First-principles data

PET-OMat-S (machine-learned potential) gives TiCo (Pm-3m) (-0.75% biaxial strain in the (001) plane) a cell volume per atom of 13.2 Å³/atom.
r2SCAN meta-GGA gives rhombohedral LaAlO3 (R-3c) (+2.25% uniaxial strain along [11-20]) (remark: without LO-TO splitting) a highest Γ-point phonon frequency of 752 cm-1.